First-principles data

- hexagonal CaSiTeO6 (P-6c2), +1.5% uniaxial strain along [0001]: HLE16 average ε_∞ 3.025, n_∞ (orientational average) 1.739, birefringence (n_e − n_o) -0.182
- Ta5Al (Cmmm): HSE06 (remark: without LO-TO splitting) ω_max(Γ) 298 1/cm
- orthorhombic CsH2I (Pmmn), +2.4% biaxial strain in the (001) plane: r²SCAN ΔE vs. the undeformed cell 1.735 meV per atom, average of the two in-plane principal stresses (tension taken as positive) 0.347 GPa
- monoclinic Al5Ag (C2/m): HSE06 (remark: without LO-TO splitting) ω_max(Γ) 306 1/cm